Calculated properties

Compound; System; Method; net atomic charge of Ir in the product from Hirshfeld population analysis [e]
gas-phase conversion of the N,N'-dimethylacetamidinate complex Ir(Me-amd)(CO)2 to IrH(Me-amd)(CH3)(CO)2 by oxidative addition of CH4; Me-amd: N,N'-dimethylacetamidinate; ωB97X-D3(BJ); 0.19
the gas-phase oxidative addition Ir(hfac)(CO)2 + NH3 → IrH(hfac)(NH2)(CO)2; hfac: hexafluoroacetylacetonate; ωB97X-D3(BJ); 0.27